Computed values

amorphous In-Ga-Zn oxide (In:Ga:Zn = 3:2:1), O atom (bonded to 2 Ga and 1 Zn; 3.34 Å from the defect) at interstitial H (charge -1; as a hydroxyl; nearest metals In at 2.4 Å, Zn at 2.4 Å, In at 2.5 Å, Ga at 2.6 Å and In at 3.1 Å) by HSE06 on r2SCAN geometries (remark: such values missed their lab check; a learned potential made the glass; metals trap two of the electrons, and in HSE06 such forms are almost never as stable as charge +1) → ¹⁷O quadrupole coupling constant (C_Q) 5.19 MHz
amorphous Ga-Zn oxide (Ga:Zn = 5:1), O atom (bonded to 3 Ga; 2.49 Å from the defect) at interstitial H (charge -1; as a hydroxyl; nearest metals Zn at 2.5 Å, Ga at 2.5 Å, Ga at 2.5 Å, Ga at 2.6 Å and Ga at 2.8 Å) by r2SCAN (remark: such values missed their lab check; a learned potential made the glass; metals trap two of the electrons; includes a lasting rearrangement of the glass) → ¹⁷O quadrupole coupling constant (C_Q) 3.76 MHz, electric field gradient asymmetry parameter 0.23
amorphous gallium-zinc oxide (1:1 Ga:Zn), O atom (bonded to 3 Ga at 1.86 to 2.03 Å), defect-free, quenched sample 3 by HSE06 on r2SCAN geometries (remark: such values missed their lab check; a learned potential made the glass) → ¹⁷O quadrupole coupling constant (C_Q) 5.79 MHz
amorphous indium-gallium oxide (1:5 In:Ga), O atom (bonded to 3 Ga; 3.50 Å from the defect) at an O vacancy holding one H (charge -1; as H on metal; the missing O was bonded to 1 In and 2 Ga; nearest metals In at 1.8 Å, Ga at 2.0 Å, Ga at 2.2 Å, Ga at 3.3 Å and Ga at 3.5 Å) by r2SCAN (remark: such values missed their lab check; a learned potential made the glass; metals trap two of the electrons, and in HSE06 such forms are almost never as stable as charge +1) → ¹⁷O quadrupole coupling constant (C_Q) 5.57 MHz, electric field gradient asymmetry parameter 0.47
amorphous In-Zn oxide (In:Zn = 5:1), O atom (bonded to 3 In; 3.70 Å from the defect) at an O vacancy (charge +2; the missing O was bonded to 3 In; nearest metals In at 2.1 Å, In at 2.1 Å, In at 2.7 Å, Zn at 3.0 Å and In at 3.8 Å) by LAK on r2SCAN geometries (remark: such values missed their lab check; a learned potential made the glass) → ¹⁷O quadrupole coupling constant (C_Q) 4.13 MHz
amorphous In-Ga oxide (In:Ga = 2:1), O atom (bonded to 4 In; 3.16 Å from the defect) at an O vacancy holding two H (charge +2; as one H on metal and a hydroxyl; the missing O was bonded to 4 In; nearest metals In at 2.1 Å, In at 2.2 Å, In at 2.5 Å, In at 2.6 Å and Ga at 3.6 Å) by LAK on r2SCAN geometries (remark: such values missed their lab check; a learned potential made the glass) → ¹⁷O quadrupole coupling constant (C_Q) 2.70 MHz
amorphous In-Ga-Zn-O (In:Ga:Zn = 2:3:1), O atom (bonded to 3 Ga; 1.97 Å from the defect) at an O vacancy holding two H (charge +2; as one H on metal and a hydroxyl; the missing O was bonded to 2 In and 2 Ga; nearest metals Ga at 1.9 Å, Ga at 2.4 Å, In at 2.5 Å, In at 3.0 Å and In at 3.4 Å) by LAK on r2SCAN geometries (remark: such values missed their lab check; a learned potential made the glass) → ¹⁷O quadrupole coupling constant (C_Q) 4.46 MHz
amorphous Ga-Zn oxide (Ga:Zn = 2:1), O atom (bonded to 2 Ga and 1 Zn at 1.83 to 1.92 Å), defect-free, quenched sample 4 by HSE06 on r2SCAN geometries (remark: such values missed their lab check; a learned potential made the glass) → ¹⁷O quadrupole coupling constant (C_Q) 3.22 MHz
a-Ga₂O₃, O atom (bonded to 3 Ga at 1.81 to 1.93 Å), defect-free, quenched sample 8 by HSE06 on r2SCAN geometries (remark: such values missed their lab check; a learned potential made the glass) → ¹⁷O quadrupole coupling constant (C_Q) 5.37 MHz
amorphous In-Zn oxide (In:Zn = 1:2), O atom (bonded to 2 In and 2 Zn; 2.74 Å from the defect) at an O vacancy holding two H (charge +2; as one H on metal and a hydroxyl; the missing O was bonded to 2 In and 2 Zn; nearest metals In at 2.1 Å, Zn at 2.1 Å, Zn at 2.4 Å, In at 2.8 Å and Zn at 3.0 Å) by r2SCAN (remark: such values missed their lab check; a learned potential made the glass; the sign means little, as η is near 1) → ¹⁷O quadrupole coupling constant (C_Q) 1.78 MHz, electric field gradient asymmetry parameter 0.93
amorphous In-Ga-Zn-O (In:Ga:Zn = 2:1:3), O atom (bonded to 1 In, 1 Ga and 1 Zn at 1.81 to 2.09 Å), defect-free, quenched sample 6 by HSE06 on r2SCAN geometries (remark: such values missed their lab check; a learned potential made the glass) → ¹⁷O quadrupole coupling constant (C_Q) 4.34 MHz
amorphous indium-gallium oxide (1:2 In:Ga), O atom (bonded to 1 In and 2 Ga; 3.77 Å from the defect) at interstitial H (charge +1; as a hydroxyl; nearest metals Ga at 2.3 Å, Ga at 2.7 Å, In at 2.7 Å, Ga at 2.8 Å and Ga at 2.9 Å) by HSE06 on r2SCAN geometries (remark: such values missed their lab check; a learned potential made the glass; includes a lasting rearrangement of the glass) → ¹⁷O quadrupole coupling constant (C_Q) 6.27 MHz
amorphous indium-zinc oxide (1:1 In:Zn), O atom (bonded to 2 In and 2 Zn; 2.91 Å from the defect) at interstitial H (charge -1; as H on metal; nearest metals Zn at 1.7 Å, Zn at 1.7 Å, Zn at 2.1 Å, In at 3.4 Å and Zn at 3.5 Å) by HSE06 on r2SCAN geometries (remark: such values missed their lab check; a learned potential made the glass; usually not the lowest form at this charge; includes a lasting rearrangement of the glass; the sign means little, as η is near 1) → ¹⁷O quadrupole coupling constant (C_Q) -2.69 MHz
amorphous gallium-zinc oxide (1:5 Ga:Zn), O atom (bonded to 1 Ga and 2 Zn at 1.82 to 1.89 Å), defect-free, quenched sample 6 by r2SCAN (remark: such values missed their lab check; a learned potential made the glass) → ¹⁷O quadrupole coupling constant (C_Q) 3.40 MHz, electric field gradient asymmetry parameter 0.61
amorphous In-Ga-Zn-O (In:Ga:Zn = 5:1:3), O atom (bonded to 1 In, 1 Ga and 1 Zn; 2.64 Å from the defect) at an O vacancy (charge 0; the missing O was bonded to 1 In, 1 Ga and 1 Zn; nearest metals Ga at 1.4 Å, Zn at 1.6 Å, In at 2.1 Å, Zn at 3.3 Å and Zn at 3.4 Å) by r2SCAN (remark: such values missed their lab check; a learned potential made the glass) → ¹⁷O quadrupole coupling constant (C_Q) 4.07 MHz, electric field gradient asymmetry parameter 0.24
amorphous In-Ga-Zn oxide (In:Ga:Zn = 10:1:1), O atom (bonded to 3 In; 3.98 Å from the defect) at an O vacancy holding one H (charge +1; as H on metal; the missing O was bonded to 3 In and 1 Zn; nearest metals In at 2.2 Å, In at 2.3 Å, Zn at 2.7 Å, In at 2.7 Å and Zn at 3.6 Å) by r2SCAN (remark: such values missed their lab check; a learned potential made the glass) → ¹⁷O quadrupole coupling constant (C_Q) 4.59 MHz, electric field gradient asymmetry parameter 0.61